Simulation summary

HfZrO4 [P21], C on O's site, an ordered alloy, on the 2a site with 2 Zr + 2 Hf + 4 O neighbours at a mean 2.38 Å
functional: r²SCAN with HSE06 band edges
ZPL energy for hole capture by the +2 charge state: 2.87 eV
Franck–Condon relaxation energy on hole trapping by the +2 charge state: 1.31 eV
mean phonon energy Eph for capture of a hole by the +2 charge state: 59 meV
classical hole capture barrier (q = +2): 0.46 eV
FWHM at 300 K of the luminescence from hole capture by a centre of charge +2: 0.73 eV

2H-tungsten(IV) sulfide [#194], C on the S site (CS)
functional: HSE06
ZPL (e⁻ capture at q = 0): 0.98 eV
lattice relaxation energy for electron capture by the 0 charge state: 0.07 eV
luminescence peak if a centre of charge 0 captures an electron radiatively: 0.91 eV
full width at half maximum of the emission band at 300 K for electron capture at charge 0: 0.14 eV

alpha-aluminum(III) oxide [#167], La on the Al site (LaAl)
functional: HSE06
remark: a charge may not be stable
ZPL (e⁻ capture at q = +1): 7.40 eV
lattice relaxation energy for electron capture by the +1 charge state: 1.54 eV
average phonon energy for electron capture in charge state +1: 89 meV
lower-bound estimate of the Huang–Rhys parameter S for electron trapping in charge state +1: 17.3
classical electron capture barrier for charge state +1: 5.58 eV
luminescence peak if a centre of charge +1 captures an electron radiatively: 5.86 eV

4H-carborundum [#186], W on the Si site (WSi), Wyckoff 2a site, 4-fold coordinated by C, mean neighbour distance 1.88 Å
functional: r²SCAN with HSE06 band edges
ZPL energy for hole capture by the 0 charge state: 1.79 eV
Franck–Condon relaxation energy on hole trapping by the 0 charge state: 0.34 eV
mean phonon energy Eph for capture of a hole by the 0 charge state: 91 meV
lower bound on the Huang–Rhys factor S for hole capture in charge state 0: 3.8
classical hole capture barrier (q = 0): 1.53 eV
FWHM at 300 K of the luminescence from hole capture by a centre of charge 0: 0.43 eV

B-ditantalum pentoxide [#15], P on the O site (PO), 8f Wyckoff site, 2 Ta neighbours, mean distance 1.92 Å
functional: r²SCAN with HSE06 band edges
remark: this method missed its lab check on levels
ZPL energy for hole capture by the -1 charge state: 3.14 eV
Franck–Condon relaxation energy on hole trapping by the -1 charge state: 0.66 eV
mean phonon energy Eph for capture of a hole by the -1 charge state: 71 meV
classical hole capture barrier (q = -1): 2.31 eV
FWHM at 300 K of the luminescence from hole capture by a centre of charge -1: 0.55 eV

beta-moly disilicide, Na interstitial (Na_{i})
functional: r²SCAN with HSE06 band edges
remark: an unsure finite-size correction; the carriers may be the host's own; a lower state may be missing; this method missed its lab check on levels
ZPL (e⁻ capture at q = +1): 0.30 eV
lattice relaxation energy for electron capture by the +1 charge state: 0.09 eV
full width at half maximum of the emission band at 300 K for electron capture at charge +1: 0.16 eV

diamond cubic Si [Fd-3m], interstitial Co
functional: r²SCAN with HSE06 band edges
remark: a lower state may be missing
ZPL energy for hole capture by the 0 charge state: 0.79 eV
Franck–Condon relaxation energy on hole trapping by the 0 charge state: 0.09 eV
FWHM at 300 K of the luminescence from hole capture by a centre of charge 0: 0.16 eV

GaAl7N8 [Cm], Cl on N's site, an ordered alloy, on the 4b site with 3 Al + 1 Ga neighbours at a mean 1.90 Å
functional: DD-RSH-CAM
ZPL energy for hole capture by the +1 charge state: 4.92 eV
Franck–Condon relaxation energy on hole trapping by the +1 charge state: 1.22 eV
mean phonon energy Eph for capture of a hole by the +1 charge state: 74 meV
lower bound on the Huang–Rhys factor S for hole capture in charge state +1: 16.5
classical hole capture barrier (q = +1): 2.80 eV
luminescence band maximum for radiative capture of a hole by the defect with charge +1: 3.70 eV